First-principles data

With DD-RSH-CAM, we obtain for molybdenum replacing boron (Mo_B) in cubic boron arsenide in F-43m, #216 a spectral width of the emission at T = 300 K (e⁻ capture, initial q = +1) of 0.20 eV. With DFT-LDA, we obtain for charge-compensated Gd-doped tetragonal Hf0.5Zr0.5O2 (P42/nmc) with Gd on 6.25% of cation sites and vacancies on 1.56% of O sites (stress-free, one quasi-random Hf15Zr15Gd2O63 cell) (remark: the same calculation in r2SCAN+rVV10 missed its lab check; the cell is held, and may deform if free) a mean static relative permittivity at constant strain of 42.6, a lowest principal static dielectric constant at constant strain of 25.9, an intermediate principal value of the clamped static dielectric tensor of 45.6 and a largest principal static ε_r at constant strain of 56.2.